Calculated properties

gas-phase reaction RhCl3 → RhCl2 + Cl by PBE0-D3(BJ) (remark: a ground state's spin is unsure) => length of the Rh-Cl bond to the dissociating ligand before dissociation 2.152 Å, Wiberg-Mayer bond order to the leaving group (total) 0.91, inverse compliance constant of the breaking bond 282 N/m, atoms-in-molecules (AIM) charge on the leaving ligand in the reactant -0.30 e, De (frozen fragment geometries) 272 kJ mol⁻¹